DFT results

interstitial H in amorphous In-W-Zn oxide (In:W:Zn = 3:1:2), Fermi level at the conduction band minimum, against ½H2 by DD-PBE0 (remark: a learned potential made the glass; not checked against measurements; single trapped electrons weren't searched, and may be lower in hybrids) -> standard deviation over samples of the formation energy at the most stable site, charge +1 0.19 eV, σ(E$_f$) across samples (lowest-energy site, q = -1, only the hydride for q = -1) 0.19 eV
H at an interstitial site in amorphous In-Hf-Zn oxide (In:Hf:Zn = 3:1:2 at. ratio), Fermi energy at E$_C$, chemical potential set by ½H$_2$ by DD-PBE0 (remark: a learned potential made the glass; not checked against measurements) -> standard deviation over samples of the formation energy at the most stable site, charge +1 0.19 eV, σ(E$_f$) across samples (lowest-energy site, q = -1, only the hydride for q = -1) 0.19 eV